formula; space group; case; functional; remark; result
monoclinic Ga2SeS; Cm; -; rVV10; -; volume 24 Å³/atom
trigonal In2GaAs2Sb; P-3m1; silicon dopant on a gallium site, 1 out of 4; r²SCAN; -; substitution energy 0.6 eV
hexagonal zirconium digermanide; P6222; -; r²SCAN; -; density of states within about 0.4 eV of the Fermi level 0.400 states/eV per atom
tetragonal Y2ScRh3 (101) surface; P4/mmm; 9.4 Å thick film; PBEsol+DMFT; -; "largest lasting moment of a d shell in the paramagnet 0.060 μB; largest instantaneous moment of a d shell 1.186 μB; mass enhancement of the quasiparticles 1.054"
orthorhombic AgPd7Al; Imm2; -; r²SCAN; -; formation energy -0.3 eV/atom
hexagonal vanadium digermanide; P6222; -; GGA-PBEsol; -; density of states within about 0.2 eV of the Fermi level 0.638 states/eV per atom
LaScP; I4/mmm; -; PET-OMat-S (machine-learned potential); -; "elastic constant C44 26.61 GPa; Poisson's ratio (Hill average) 0.287"
monoclinic HfZr3Pd4Ge4; Pm; -; GGA-PBEsol; -; "transverse speed of sound in a polycrystal 2.970 km/s; elastic Debye temperature 385.9 K"
monoclinic Al2Si2O7 (010) surface; C2/m; 12.2 Å thick film; HSE06; -; calculated band gap 6.3 eV
tetragonal Y2Rh4AlGe3; P-4m2; gold dopant on a rhodium site (site 1 of 3), x_Au = 12.5%; LAK; -; density of states within about 0.4 eV of the Fermi level 0.566 states/eV per atom
orthorhombic Co4GaAl3; Pmmm; neutral aluminum vacancy (site 1 of 2), pure-element reservoirs, 32-atom supercell; LDA; doubtful: it includes the strain energy of another functional's geometry; formation energy 3.5 eV
trigonal V15SiAl8C8; P3m1; -; optB88-vdW; -; density of states within about 0.4 eV of the Fermi level 0.562 states/eV per atom
orthorhombic CaMgIn (001) surface; Pnma; 17.5 Å thick film; MACE-MPA-0 (machine-learned potential); -; surface energy 0.7 J/m2
monoclinic gadolinium niobate; C2/c; copper dopant on a niobium site, 1 out of 4; GGA-PBEsol; -; "lattice constant a 6.940 Å; lattice constant b 11.01 Å; lattice constant c 5.033 Å; mean distance from the doped site to its 4 nearest neighbours 1.867 Å; change in volume per atom -1.411 %"
monoclinic RbKBi2O4 (100) surface; C2; 6.5 Å thick film; HSE06; -; calculated band gap 3.4 eV
monoclinic Mg3Zn4Cd2Se9; Cm; -; r²SCAN; -; formation energy -1.0 eV/atom
monoclinic Pd7ZnAs2Te2; C2/m; -; r²SCAN; -; density of states within about 0.4 eV of the Fermi level 0.419 states/eV per atom
orthorhombic InGeI3; Cmcm; -; GGA-PBEsol; -; volume 34 Å³/atom
tetragonal Pt5Pd3 (110) surface; P4/mmm; 5.9 Å thick film; r²SCAN; -; "mean distance to the nearest neighbour 2.717 Å; distance between the film's outermost nuclei 4.097 Å; shortest distance between two atoms 2.684 Å"
orthorhombic RbHg2F5; Immm; neutral mercury vacancy, 32-atom supercell; r²SCAN; -; "net spin moment of the cell 2 μB; largest spin moment on one atom 0.317 μB"
trigonal Bi2Sb4S2Te7; P3m1; neutral antimony vacancy (site 3 of 4), pure-element reservoirs, 45-atom supercell; MACE-MPA-0+D3(BJ) (machine-learned potential); -; formation energy 1.1 eV
monoclinic Cu2Ni2Zn4SiGe; P2/m; -; GGA-PBEsol; -; bulk modulus 132 GPa
monoclinic Ti2VSe6; C2/m; isolated sheet, N = 2 layers; mBEEF; -; "density of states within about 0.2 eV of the Fermi level 0.350 states/eV per atom; spin polarisation near the Fermi level 65.55 %; largest spin moment on one atom 1.658 μB"
B20 cobalt monosilicide; -; hafnium dopant on a cobalt site, x_Hf = 25%; HSE06; -; calculated gap between filled and empty levels 0.000 eV
trigonal Zr2TiS2Se4; P3m1; -; r2SCAN+D3(BJ); -; "calculated widest gap near the Fermi level 0.253 eV; calculated gap between filled and empty levels 0.253 eV"
hexagonal MgIn2As2 (11-20) surface; P63/mmc; 8.1 Å thick film; HSE12s; -; ionization energy 4.5 eV
Sc6Au5Ga; Cmmm; (010) surface, 7.1 Å film; r²SCAN; -; "mean distance to the nearest neighbour 2.846 Å; distance between the film's outermost nuclei 4.774 Å; shortest distance between two atoms 2.762 Å"
Hf2ZrNi2Si3; C2/m; Pd substituting for Ni (site 1 of 2), 1 in 12; HSE06; -; substitution energy -0.2 eV
Ba2TeH2; I4/mmm; (100) surface, 13.0 Å film; r²SCAN; -; calculated smallest direct gap 0.818 eV
orthorhombic Tl3ClBr2 (100) surface; Immm; 11.5 Å thick film; r²SCAN; -; electron affinity 3.1 eV
tetragonal Sr4CaZn (101) surface; P4/mmm; 11.5 Å thick film; v2-sregTM; -; work function 2.7 eV
orthorhombic TlPbBr3; Cmcm; sulfur dopant on a bromine site (2-fold site), 1 out of 18; GGA-PBEsol; -; substitution energy 2.2 eV